DFT-PBEsol run on Pb2SeTe [Pmn2_1], (100)-oriented surface, 6.8 Å thick finished: surface energy σ = 0.46 J/m^2